1. gaseous ZnF(OH), name: fluoro(hydroxo)zinc: ωB97M-V without VV10//ωB97X-D3(BJ) (remark: not checked against measurements) mean electronic polarisability at zero frequency 3.93 Å³